At the rVV10 level, C8H16N2O8S2 (P-1) (at 4.5 GPa) (remark: doubtful) shows a hole effective mass (harmonic mean over directions) of 6.012 mₑ.

According to r²SCAN, ordered Hf₁.₅Zr₀.₅C (#12) has a cell volume per atom of 17 Å3/atom.

According to optPBE-vdW, BaMoSe₄ (#88) has a hole effective mass (harmonic mean over directions) of 1.012 mₑ.

According to r2SCAN+D3(BJ), C₅H₅Cl₃Ti (#11) (pressurized to 1.5 GPa) has a computed E_gap of 2.7 eV.

At the MACE-MPA-0 (machine-learned potential) level, ScNi₂Ga (#63) shows a lowest optical-branch frequency at the BZ center (negative for an imaginary mode) of 80.22 cm-1.

According to r²SCAN, ordered CdS₀.₅Se₀.₅ (#156) has an effective mass of electrons of 0.12 mₑ.

At the r²SCAN level, Mn₂Ru₂PdPt₅Ni₆ (#42) shows a cell volume per atom of 13 Å3/atom.

According to TM, TaTiNbMo3 (P21/m) (remark: doubtful: it includes the strain energy of another functional's geometry) has an E_form of -0.1 eV per atom.

At the MS0 level, CrNi₆Ge (#123) (remark: doubtful) shows a cell volume per atom of 11 Å3/atom.

At the TASK level, Pt₃Pb₃STe₅ (#8) shows a density of states N(E) averaged over approximately E_F ± 0.4 eV of 0.269 states/eV per atom.

According to LDA, SrCaCu₂As₂ (#164) (+0.75% strain applied along the [0001] axis) has a computed E_gap of 0.0 eV.

At the r²SCAN level, Fe₂PtNi₃ (#123) (ε_biax = -2.4% in the (001) plane) shows a computed E_gap of 0.0 eV.

At the PET-OMat-S+D3(BJ) (machine-learned potential) level, BI₃ (#176) (pressurized to 8 GPa) shows a bulk modulus K of 47 GPa.

According to GW (G0W0 from r2SCAN), BaSrScSbO6 (R3) has a computed E_gap of 6.2 eV.

According to PBEsol, α-WO₃ (#129) (shear strain of +2.25% between the [100] and [001] directions) (remark: doubtful) has a hole effective mass (harmonic mean over directions) of 1.650 mₑ.

According to r²SCAN, BaSbAs₂ (#12) has an a-axis lattice constant of 10.39 Å, a cell parameter along the b axis of 8.050 Å, a c of 6.294 Å, a ρ_calc of 5.597 g/cm³, an avg. NN distance r_NN of 2.725 Å and an angle β between the conventional lattice vectors a and c of 112.8 degrees.

According to LDA, Sc₄Ag₂CuAl (#166) has a density of states N(E) averaged over approximately E_F ± 0.2 eV of 0.906 states/eV per atom.

At the HSE06+D3 level, Ti3PtS8 (R-3m) (+4.5% biaxial strain in the (0001) plane, other dimensions held) shows a computed E_gap of 1.2 eV.

According to SevenNet-l3i5 (machine-learned potential), Cr₂Ir₃ (#139) has an elastic constant C44 of 203.4 GPa, a polycrystalline Poisson's ratio ν (Hill average) of 0.317, a polycrystalline longitudinal sound velocity of 5.178 km/s, a transverse sound velocity v_t of the polycrystalline aggregate of 2.679 km/s and a θ_D from the mean sound velocity of 375.1 K.

At the PBEsol level, cubic KTaO₃ shows a polycrystalline Poisson's ratio ν (Hill average) of 0.238, a polycrystalline longitudinal sound velocity of 7.301 km/s, a transverse sound velocity v_t of the polycrystalline aggregate of 4.280 km/s and a θ_D from the mean sound velocity of 606.2 K. Experiment gives it a Poisson's ratio of 0.27 and a Debye temperature of 594 K (cubic perovskite, from elastic constants, low-temperature limit).

According to r2SCAN+D3(BJ), oxammite (C₂H₁₀N₂O₅) (ε_biax = +1.6% in the (100) plane) has a computed E_gap of 3.8 eV.

At the EAM (force field) level, Co3Pd (Imm2) shows a lowest optical-branch frequency at the BZ center (negative for an imaginary mode) of 108.6 cm-1.

At the PBEsol level, Mo8Pd (I4/mmm) shows a density of states N(E) averaged over approximately E_F ± 0.2 eV of 0.962 states/eV per atom, a Voigt–Reuss–Hill shear modulus of 80.83 GPa, a VRH-averaged elastic modulus E of 219.9 GPa, an elastic constant C11 of 352.3 GPa, an elastic constant C12 of 234.2 GPa and an elastic constant C13 of 192.0 GPa.

According to MS-B86bl, Nb₃VAu₂ (#12) (remark: doubtful: it includes the strain energy of another functional's geometry) has a ΔE vs. Amm2 order of 1.508 meV atom⁻¹.